crystal; symmetry; case; method; remark; result
Ag3P11; Cm; +2% biaxial (100) strain at constant perpendicular cell length; DFT-r2SCAN; doubtful: the result may have an error that comes from the set-up or the analysis; longest distance from P to its first shell of neighbours 2.603 Å
ordered Ga0.75Al0.25P0.5As0.5; Fmm2; biaxially strained by +1% in the (100) plane; DFT-HSE06; -; "longest distance from P to its first shell of neighbours 2.403 Å; strain normal to the (100) plane -0.490 %"
C2Cl4N3P; Cmcm; biaxially strained by +1% in the (001) plane; HSE06+D3; -; longest distance from P to its first shell of neighbours 1.607 Å
InAl5P6; C222; biaxially strained by -2.25% in the (001) plane; DFT-r2SCAN; -; "longest distance from P to its first shell of neighbours 2.507 Å; strain normal to the (001) plane 2.195 %"
ordered Ga0.75Al0.25P0.5Sb0.25As0.25; P1; at 2 GPa; DFT-HSE06; -; "longest distance from P to its first shell of neighbours 2.412 Å; change in volume -2.515 %"
ordered In0.8Al0.2P0.6Sb0.4; Imm2; -; DFT-HSE06; -; longest distance from P to its first shell of neighbours 2.593 Å